{"formula": "bixbyite In2O3", "sg": "Ia-3", "case": "Al on In's site next to Mo on In's site, charge +1, spin 1, on the In site with 6 O at a mean 2.18 Å and the In site with 6 O at a mean 2.19 Å, about C1 symmetry, nucleus: In with 6 O at 2.13 to 2.28 Å, 3.31 Å from the atom with the most spin", "xc": "DD-PBE0 on HSE06 geometries", "quadrupole coupling eQVzz/h of ¹¹⁵In [MHz]": -132, "net spin on the atom (in its Voronoi cell) [electrons]": 0.007}